{"compound": "ZrSi2", "space_group": "Cmcm", "system": "0.2 atomic percent excess zirconium", "method": "RPBE + transition-state theory with r2SCAN vibrations", "remark": "the same calculation in r2SCAN missed its lab check on diffusion in compounds; a lower path may exist", "Arrhenius activation energy at 300 °C of the net-transport (not tracer) diffusivity of Zr (along a) [eV]": 1.97, "log10 of the net-transport (not tracer) diffusivity of Zr in cm²/s at 100 °C (along a)": -34.6, "log10 of the net-transport (not tracer) diffusivity of Zr in cm²/s at 300 °C (along a)": -25.4, "log10 of the net-transport (not tracer) diffusivity of Zr in cm²/s at 400 °C (along a)": -22.8}
{"compound": "Zr2Si", "space_group": "I4/mcm", "system": "0.2 at.% excess Zr", "method": "RPBE + transition-state theory with r2SCAN vibrations", "remark": "the same calculation in r2SCAN missed its lab check on diffusion in compounds; a lower path may exist", "Arrhenius activation energy at 300 °C of the net-transport (not tracer) diffusivity of Zr (in the basal plane) [eV]": 4.94, "log10 of the net-transport (not tracer) diffusivity of Zr in cm²/s at 100 °C (in the basal plane)": -69.0, "log10 of the net-transport (not tracer) diffusivity of Zr in cm²/s at 300 °C (in the basal plane)": -45.9, "log10 of the net-transport (not tracer) diffusivity of Zr in cm²/s at 400 °C (in the basal plane)": -39.3}